compound & space group & case & method & remark & result \\
\hline
O$_{11}$Sn$_{4}$Sr$_{4}$ & P1, no. 1 & - & r2SCAN & signs depend on the cell's orientation & piezoelectric matrix element e$_{11}$ (stress-charge form) -1.20 C/m²; piezoelectric matrix element e$_{12}$ (stress-charge form) -0.43 C/m²; piezoelectric matrix element e$_{13}$ (stress-charge form) -0.91 C/m²; piezoelectric matrix element e$_{14}$ (stress-charge form) -0.31 C/m²; piezoelectric matrix element e$_{15}$ (stress-charge form) 0.25 C/m²; piezoelectric matrix element e$_{16}$ (stress-charge form) 0.70 C/m² \\
zabuyelite (CLi$_{2}$O$_{3}$) & C2/c, no. 15 & holes in the valence band & HSE06 with spin–orbit coupling & The holes are so heavy that they may hop rather than move in bands, which the calculation assumes & maximum power factor divided by relaxation time at 300 K 21 ×10¹⁰ W/(m K² s); maximum power factor divided by relaxation time at 600 K 23 ×10¹⁰ W/(m K² s); maximum power factor divided by relaxation time at 900 K 21 ×10¹⁰ W/(m K² s) \\
Ca$_{3}$GeSe$_{4}$ & Pmm2, no. 25 & - & r2SCAN+rVV10 & - & root-mean-square displacement of Ca along one axis at 298 K 0.097 Å; root-mean-square displacement of Ge along one axis at 298 K 0.139 Å; root-mean-square displacement of Se along one axis at 298 K 0.097 Å \\
Rb3TaO4 & Pnma & - & r2SCAN & without LO-TO splitting & highest Γ-point phonon frequency 845 1/cm \\
Cu$_{7}$Ni & Fm$\bar{3}$m, no. 225 & - & r2SCAN & - & intraband plasma frequency Ω$_{p}$ 6.3 eV; rms Fermi velocity 0.76 ×10⁶ m/s; ħω_ln 19 meV; Allen–Dynes root-mean-square phonon frequency ω$_{2}$ 22 meV; λ⟨(ħω)²⟩ 44 meV²; phonon energy at which the cumulative electron-phonon coupling λ(ω) reaches half its total 21 meV \\
β-O$_{7}$Si$_{2}$Y$_{2}$ & C2/m, no. 12 & mobile electrons & HSE06 with spin–orbit coupling & - & Seebeck coefficient at 900 K and a carrier concentration of 1e+18 cm⁻³ -560 μV/K; Seebeck coefficient at 900 K and a carrier concentration of 1e+19 cm⁻³ -363 μV/K; Seebeck coefficient at 900 K and a carrier concentration of 1e+20 cm⁻³ -180 μV/K; Seebeck coefficient at 900 K and a carrier concentration of 1e+21 cm⁻³ -71 μV/K \\
ZrTiSe4 & P2/m & - & HSE06 with spin–orbit coupling & - & undoped Seebeck coefficient along the third-best conducting direction at 300 K 61 μV/K; undoped Seebeck coefficient along the third-best conducting direction at 600 K 209 μV/K; undoped Seebeck coefficient along the third-best conducting direction at 900 K 225 μV/K \\
SrHgGeSe4 & Ama2 & - & r2SCAN+rVV10 & - & average phonon frequency of the Sr atoms 98 1/cm; average phonon frequency of the Hg atoms 58 1/cm; average phonon frequency of the Ge atoms 203 1/cm; average phonon frequency of the Se atoms 137 1/cm \\
α-B2O3 & P3121 & at 600 K & r2SCAN & - & 3rd-order/2nd-order force ratio in percent for thermal displacements with classical statistics 17; 4ph percentage of the scattering rate of heat-carrying modes 21; coherences' conductivity κ$_{C}$ as a percentage of total lattice thermal conductivity 17 \\
CmHBr2 & P63/mmc & at 600 K & r2SCAN+rVV10 & - & frequency below which phonons contribute 50% of κ$_{L}$ in 100 nm grains 54 1/cm; frequency below which phonons contribute 90% of κ$_{L}$ in 100 nm grains 100 1/cm \\
CdSeTeZn & R3m, no. 160 & mobile electrons & r2SCAN with spin–orbit coupling & - & Seebeck coefficient at 600 K and a carrier concentration of 1e+18 cm⁻³ -308 μV/K; Seebeck coefficient at 600 K and a carrier concentration of 1e+19 cm⁻³ -136 μV/K; Seebeck coefficient at 600 K and a carrier concentration of 1e+20 cm⁻³ -44 μV/K \\
Ag$_{2}$MgSe$_{4}$Si & I$\bar{4}$2m, no. 121 & - & r2SCAN+rVV10 and r2SCAN & - & single-crystal elastic constant C11 68.8 GPa; single-crystal elastic constant C12 51.5 GPa; single-crystal elastic constant C13 50.0 GPa; single-crystal elastic constant C33 72.7 GPa; single-crystal elastic constant C44 15.7 GPa; single-crystal elastic constant C66 20.2 GPa \\
Al$_{2}$EuSe$_{4}$ & Cccm, no. 66 & T = 600 K & r2SCAN+rVV10 & - & median group velocity of heat-carrying phonons along the direction of highest thermal conductivity 1.5 km s⁻¹; median phonon lifetime (heat-carrying modes, κ$_{max}$ direction) 3.4 ps \\
Ba$_{3}$Ir$_{2}$O$_{9}$ & R$\bar{3}$c, no. 167 & T = 600 K & r2SCAN & - & frequency below which phonons contribute 50% of κ$_{L}$ in 100 nm grains 48 1/cm; frequency below which phonons contribute 90% of κ$_{L}$ in 100 nm grains 192 1/cm \\
Li2CdSnS4 & Pmn21 & - & r2SCAN & - & ε$_{s}$ 7.5 \\
AgCrTiS4 & I212121 & at 300 K & r2SCAN & - & lattice thermal conductivity 2.3 W/mK; phonon thermal conductivity of the isotopically pure crystal 2.3 W/mK; lattice thermal conductivity at a grain size of 100 nm 1.7 W/mK; thermal diffusivity of the lattice 1.2 mm²/s; volumetric heat capacity at constant volume 1.94 MJ/(m³ K); anharmonic phonon linewidth as a percentage of phonon frequency (weighted by heat capacity) 3.8 \\